First-principles data

When the reaction Ir(cyclo[CCH2CH2CHCHCH2CH2CH])(EtCp)* → Ir(EtCp)* + cyclo[CCH2CH2CHCHCH2CH2CH]* on Ir(100) is calculated with harmonic transition-state theory on RPBE//rev-vdW-DF2 (remark: an adsorbate's ring lies on the surface, and has nearly left its metal; the saddle has no imaginary mode on a rigid slab; the barrier may be too low, as DFT didn't follow the whole path), the decadic logarithm of the forward rate coefficient in s⁻¹ at 200 °C is 3.2, the decadic logarithm of the forward rate coefficient in s⁻¹ at 300 °C is 4.9 and the decadic logarithm of the forward rate coefficient in s⁻¹ at 400 °C is 6.0. We ran harmonic transition-state theory on RPBE//rev-vdW-DF2 on the dissociation of adsorbed CH3CH2OH into adsorbed CH3CH2O and H on (CH3)3CN-precovered Mo(110) (2.9 (CH3)3CN per nm²) (periodic surface cell of 1.75 square nanometres) (remark: the reactant is unbound in this method, so this means little) and found that its decadic logarithm of the forward rate coefficient in s⁻¹ at 200 °C is 7.4, its decadic logarithm of the forward rate coefficient in s⁻¹ at 300 °C is 8.2 and its decadic logarithm of the forward rate coefficient in s⁻¹ at 400 °C is 8.8. We ran harmonic transition-state theory on rev-vdW-DF2 on the reaction Ru(dmpd)2* + O* → Ru(CH3C(CH)CHC(CH2)CH3)(dmpd)* + OH* on Ru(0001) precovered with 7.5 O per nm² (1.59 nm² cell, dmpd: 2,4-dimethylpentadienyl) (remark: this method missed its lab check on clean surfaces' barriers; may be too fast, as any rise to the separated fragments isn't counted) and found that its log10 of the site-normalized forward rate constant in s⁻¹ at unit coverages, 200 °C is 3.8, its log10 of the site-normalized forward rate constant in s⁻¹ at unit coverages, 300 °C is 5.4 and its log10 of the site-normalized forward rate constant in s⁻¹ at unit coverages, 400 °C is 6.6. When CH2CHCHC* → CHCHCHC* + H* on Rh(100) is calculated with harmonic transition-state theory on RPBE//rev-vdW-DF2, the decadic logarithm of the forward rate coefficient in s⁻¹ at 200 °C is 9.8, the decadic logarithm of the forward rate coefficient in s⁻¹ at 300 °C is 10.4, the decadic logarithm of the forward rate coefficient in s⁻¹ at 400 °C is 10.8 and the log10 of the backward rate constant in site⁻¹ s⁻¹ at 300 °C and unit coverages is 8.3.